DFT results

KTlMn₂Br₆ (C2/c) | r2SCAN+U+rVV10 | occupied Mn 3d band centre relative to the VBM: -3.42 eV | number of electrons in occupied 4p states per Br atom: 5.6 | occupied Br 4p band centre relative to the VBM: -1.95 eV
K₃NiPd₂O₆ (C2/m) | r2SCAN+U | energy above the convex hull: 57 meV/atom | ρ: 5.24 g cm⁻³
Na₄TlCu₃F₁₂ (Im-3) | r2SCAN+U | magnitude of ms(Cu) with SOC: 0.60 μ_B | total spin moment (SOC included): 2.00 μB per formula unit
LiSrP (P-6m2) | HSE | calculated smallest valence-to-conduction band separation at the same k-point: 1.76 eV | calculated band gap in the presence of spin-orbit coupling: 1.42 eV
MgNbGe (P4/nmm) | r²SCAN | Drude plasma energy ħΩ_p: 4.01 eV | rms Fermi velocity ⟨v_F²⟩^(1/2): 5.69 ×10⁵ m/s | ρ0 × λ: 19.0 ×10⁻¹⁶ Ω m² | minimum plasma energy ħω_p: 1.73 eV | largest intraband plasma frequency: 4.76 eV | best-axis ρλ: 13.9 ×10⁻¹⁶ Ω m²
C25H30Cl2FeN6O8 (P1) | r2SCAN+rVV10 | splitting of the top two valence bands: 0.02 eV
Y8ZnTe4S3 (R-3m) | r2SCAN+rVV10 | average interband ε₂ between 800 and 2500 nm: 20
BaMg₅Pd₂ (Immm) | r²SCAN | heat of formation: -0.4 eV/atom
Ru₂TaIn (P4/mmm) | r²SCAN | bulk modulus K: 222 GPa
Yb2BeSi3 (Fmmm) | r²SCAN | Vzz(Be): 0.19 ×10²¹ V/m² | EFG asymmetry (Be): 0.12 | magnitude of the Be quadrupole coupling constant: 0.244 MHz | highest Be NQR frequency: 0.122 MHz
Fe₂VS₄ (P-1) | HSE | calculated VBM–CBM gap: 0.7 eV
Ca₂Pd₄AuSb₃ (P-4m2) | r²SCAN | ⟨V_Bader⟩(Ca): 14.9 Å3 | ⟨V_Bader⟩(Pd): 22.0 Å3 | ⟨V_Bader⟩(Au): 23.8 Å3 | ⟨V_Bader⟩(Sb): 25.5 Å3
LaSc₂Zr (Pmmm) | r²SCAN | imaginary part of the dielectric constant due to interband transitions at 3 eV: 14 | imaginary part of the dielectric constant due to interband transitions at 5 eV: 4.4
FeIn₂Se₄ (I-42m) | HSE | calculated smallest valence-to-conduction band separation at the same k-point: 1.84 eV
SrAlB₃O₆F₂ (P2₁/c) | r²SCAN | elastic constant C46: 29.7 GPa
PtRh2Te6 (P-31m) | r2SCAN+rVV10 | shear modulus μ: 28.2 GPa | Young's modulus: 73.0 GPa | lateral contraction ratio ν: 0.30 | ρ: 8.84 g cm⁻³ | inverse volume compressibility: 55.0 GPa | elastic anisotropy (universal index): 0.67
K₂Y₂HfSe₆ (C2/m) | r2SCAN+rVV10 | dNN(Hf–Se): 2.70 angstrom | dNN(Y–Se): 2.85 angstrom | dNN(K–Se): 3.25 angstrom
Sr₂BeUS₅ (Cmc2₁) | r²SCAN | dNN(Be–S): 2.02 angstrom | dNN(U–S): 2.64 angstrom | dNN(Sr–S): 2.94 angstrom
LiH₂F₃ (Pnma) | r2SCAN+rVV10 | Vzz(Li): -0.029 ×10²¹ V/m² | EFG asymmetry (Li): 0.83 | magnitude of the Li quadrupole coupling constant: 0.028 MHz | highest Li NQR frequency: 0.016 MHz
CaCrF₆ (Fm-3m) | HSE | largest magnitude of the magnetisation integrated over one Cr-centred atomic sphere: 1.63 μ_B
ordered Rb₀.₅K₀.₅CoBr₄ (P1) | r2SCAN+U+rVV10 | mh* (12° from c): 5.9 m0 | hole effective mass at 11° from the a axis: 13 m0 | effective hole mass at 5 degrees from the direction perpendicular to the a–c plane: 27 m0
MgIn₂SnBr₆ (R3) | HSE | calculated smallest valence-to-conduction band separation at the same k-point: 3.42 eV | calculated band gap in the presence of spin-orbit coupling: 3.28 eV | calculated direct gap Eg,dir with spin-orbit coupling included: 3.36 eV
Ni5GeSb (P4/mmm), 121Sb Mössbauer spectrum | r²SCAN | isomer shift at Sb nuclei (InSb standard): 2.20 mm/s | Sb quadrupole coupling constant: 3.03 mm/s | Vzz(Sb): -6.91 ×10²¹ V/m² | EFG asymmetry (Sb): 0.00
YSc₂HfS₆ (R3) | r²SCAN | magnitude of ms(Sc) with SOC: 0.15 μ_B | total spin moment (SOC included): 0.91 μB per formula unit